{"formula": "ULi4O5", "sg": "#87", "case": "uranium vacancy", "xc": "r2SCAN with HSE06 band edges", "number of singly occupied orbitals in the -5 charge state": 1, "number of singly occupied orbitals in the -6 charge state": 0.00}
{"formula": "rhombohedral BaTiO3", "sg": "R3m", "case": "interstitial Ni", "xc": "r2SCAN with HSE06 band edges", "remark": "further charges may be stable", "number of singly occupied orbitals in the +4 charge state": 2, "number of singly occupied orbitals in the +3 charge state": 1, "number of singly occupied orbitals in the +2 charge state": 0.00, "number of singly occupied orbitals in the +1 charge state": 1}